Calculated properties

Ba1 Rh2 Sn1 (space group R3̄m); HSE06; lowest optical phonon at the zone centre (negative if imaginary): 57.28 cm⁻¹